{"compound": "amorphous InGaZnO₄", "system": "O atom (neighbours Ga at 1.81 Å (which has 4 O), Ga at 1.86 Å (4 O), In at 2.23 Å (6 O); 2.62 Å from the defect) at an O vacancy (charge +2; the missing O was bonded to 1 In, 1 Ga and 2 Zn; nearest metals Zn at 1.9 Å, Ga at 2.1 Å, Zn at 2.5 Å, In at 3.0 Å and Ga at 3.1 Å), convolved with a 1 eV broadening function, energies calibrated on the observed peak of ZnO", "method": "r²SCAN with half a core hole", "remark": "such values missed their lab check; a learned potential made the glass", "O K-edge absorption onset at a cross section of 0.25 Mb [eV]": 532.26, "O K-edge absorption centroid position in the 528–548 eV window [eV]": 539.09, "energy of the 1st of 3 peaks in the oxygen K-edge X-ray absorption spectrum [eV]": 534.3, "O K-edge absorption peak energy (2nd of 3 peaks) [eV]": 537.5, "position of the 3rd of 3 oxygen K-edge X-ray absorption peaks [eV]": 541.0}